compound, symmetry, system, theory, remark, substitution energy [eV]
Ag₂HgS₂SnTe₂, Fmm2, "Au_Ag center, 1 in every 8 substituted", HSE06, doubtful: it includes the strain energy of another functional's geometry, 0.31